transition-state theory on rev-vdW-DF2//r2SCAN+rVV10 (no better than guessing on published processes) run on W(110) (clean) vs. a-SiO2 (4.1 OH nm⁻²), initial uptake of HfCl4 after the inhibitor diethyl disulfide (100 Pa; a layer with a one-molecule gap in each cell wherever it stays), precursor supplied at 10 Pa (remark: this method missed its lab check on sticking probabilities; first steps on ideal surfaces, not a film's selectivity; one patch of a glass that a learned potential made; the slab has a lower form; this approach missed its lab check on selectivity; uptake on W(110) is rough) finished: log10 of the uptake rate ratio of W(110) to SiO2 at 150 °C = -0.6, log10 of the uptake rate ratio of W(110) to SiO2 at 250 °C = -0.9, log10 of the uptake rate ratio of W(110) to SiO2 at 350 °C = -0.9